compound & symmetry & system & theory & remark & result \\
\hline
hexagonal ordered Zr0.5Ti0.5N & P63/mmc, No. 194 & - & HSE06 & - & V/N 10.7 A^3/atom \\
Mo3Tc2Si3 & P63/mcm & - & r2SCAN & - & E_f -0.35 eV per atom \\
CdI2-type titanium dichloride & P-3m1, No. 164 & - & HSE06+D3 & - & frequency of the highest-intensity Raman-active mode at the HSE06 level 255 cm⁻¹; Raman scattering efficiency of the strongest peak above 50 cm⁻¹ (HSE06) 104.3 10⁻⁹ per cm and steradian; HSE06-calculated total Raman efficiency S_tot for shifts above 50 cm⁻¹ without LO lines 117.9 10⁻⁹ per cm and steradian; area of the dominant Raman line normalised to that of the whole spectrum, from the HSE06 hybrid functional 88 %; frequency of the highest optical mode at Γ calculated with the HSE06 hybrid functional, neglecting LO–TO splitting 301 cm⁻¹ \\
cubic Ti2RhIr3Zn2 & Pn-3m, No. 224 & - & r2SCAN & - & V/N 14.0 A^3/atom \\
tetragonal CaPbS2 & I41/amd, No. 141 & - & r2SCAN & - & max(⟨me*⟩, ⟨mh*⟩) 0.29 mₑ \\
orthorhombic BaMg2Bi2 & Pnma, No. 62 & temperature: 300 & derived from AMSET without the carriers' screening of phonons (r2SCAN's bands fitted to HSE06's, with spin-orbit coupling), and from the phonons' Boltzmann equation (r2SCAN+rVV10) & - & n-type zT_max at 600 K with κ_lat extrapolated from 300 K 0.7 \\
monoclinic sodium nickel oxide & - & double counting: following, bands: r2scan, kelvin: 600, wavelength: 633 & r2SCAN+DMFT at 600 K with no U on the anions & as a metal, which may be false & PM-state gap in the DMFT optical-response calculation 0.0 eV; reflectivity at 633 nm (DMFT) 22 % \\
NaBiInF6 & F-43m & - & r2SCAN & - & D_calc 4.27 g/cc; energy relative to competing phases 324 meV atom⁻¹; cohesive energy 3.59 eV per atom; density of states at the Fermi level 0.28 per eV per atom \\
Cu2MgTiO4 & C2/m & - & r2SCAN+U & - & D_calc 4.80 g/cc; energy relative to competing phases 16 meV atom⁻¹ \\
monoclinic Bi2Ge3Se6 & Cm, No. 8 & - & r2SCAN+D4 & - & E_f -0.29 eV per atom \\
orthorhombic Cs2GeCl2F2 & Pnma, No. 62 & - & r2SCAN+rVV10 & - & D_calc 3.79 g/cc; energy relative to competing phases 40 meV atom⁻¹; cohesive energy 3.75 eV per atom \\
Th3P4-type titanium(IV) nitride & I-43d, No. 220 & temperature: 300, carriers: electrons, doping: 19 & AMSET in r2SCAN & - & electron mobility at 300 K (AMSET) 413 cm²/Vs; Seebeck coefficient calculated with AMSET at 300 K and an electron concentration of 10¹⁹ cm⁻³ -201 μV/K; AMSET power factor at 300 K and optimal electron doping 27.6 μW/(cm K²) \\
monoclinic Nd3MoCr2B12 & C2/m, No. 12 & - & r2SCAN & 4f moments left out & max. atomic moment 1.86 Bohr magnetons; magnetization 0.00 T; spin polarization ratio at the Fermi energy (absolute value) 0.00 %; FM stabilisation energy against the most favourable competing order -222 meV per magnetic atom \\
monoclinic CuBe4 & P21/m, No. 11 & - & r2SCAN & - & calculated bandgap energy 0.00 eV \\
cubic Ag6Ge4Si6P12S & I-43m, No. 217 & - & r2SCAN & - & net magnetization 0.00 μB per atom \\
Ag2Ge2Sb2Se5S & Pc & - & r2SCAN with the gap of HSE06, with independent particles & - & maximum principal index of refraction at λ = 1550 nm 3.73 \\
NiCoMn2O6 & R3 & - & r2SCAN+U & - & E_f -1.67 eV per atom \\
trigonal CaAl4As4 & P-3m1, No. 164 & - & r2SCAN, Reuss's bound at 300 K & - & bulk modulus in the Reuss approximation at T = 300 K from the r2SCAN meta-GGA 65.5 GPa \\
Re7Ir & P63/mmc & - & r2SCAN & - & incompressibility 394 GPa \\
orthorhombic Y2Pt3Al5 & Cmc21, No. 36 & - & r2SCAN & - & hyperbolic bandwidth 0.00 eV; chroma 4; color coordinate L* 74; a* (+ red, − green) 2; b* 4; lowest of the three principal plasma energies 1.76 eV \\
tetragonal ZnBe4Se5 & I-4m2, No. 119 & temperature: 300, grain: 20 & r2SCAN & - & c-axis κ_lat at 300 K from first-principles Boltzmann transport (r²SCAN) 15.23 W/m·K \\
HgCdP4 & C2221 & - & HSE06 & - & calculated bandgap energy 1.02 eV \\
Ga4As3P & P-43m & - & r2SCAN & - & net magnetization 0.00 μB per atom \\
trigonal W3O5NH & P31m, No. 157 & - & r2SCAN+U & - & D_calc 9.20 g/cc; energy relative to competing phases 93 meV atom⁻¹ \\